Crystal; Space group; System; Functional; Result
ThZr2O6; C2/m; -; r²SCAN; "mean electronic relative permittivity 4.166; long-wavelength refractive index (mean over directions) 2.041"
KLiZnTe2; C2/m; -; GGA-PBEsol; lowest optical phonon at the zone centre (negative if imaginary) 28.54 cm⁻¹
Ru4Ni; Immm; (010) surface plane, t_film = 5.5 Å; r2SCAN+rVV10; density of states within about 0.2 eV of the Fermi level 1.578 states/eV per atom
MoGe2; P6222; -; optB86b-vdW; "reflectance at 589 nm 58.80 %; extinction coefficient at 589 nm 3.564; refractive index at 193 nm 1.523; extinction coefficient at 193 nm 3.514"